DFT results

With HSE06 on r2SCAN geometries, we obtain for an H atom (neighbours Ga at 1.80 Å (which has 4 O), Zn at 1.80 Å (4 O), Zn at 1.97 Å (4 O); nearest O at 2.39 and 2.40 Å) at interstitial H (charge -1; as H on metal; nearest metals Ga at 1.8 Å, Zn at 1.8 Å, Zn at 2.0 Å, Ga at 2.7 Å and In at 3.5 Å) in melt-quenched amorphous InGaZnO4 (quench rate 270 K/ps) (remark: such values missed their lab check, which had only other elements; a learned potential made the glass; usually not the lowest form at this charge) a quadrupole coupling C_Q of ²H of 0.048 MHz and a field-gradient asymmetry η of 0.59.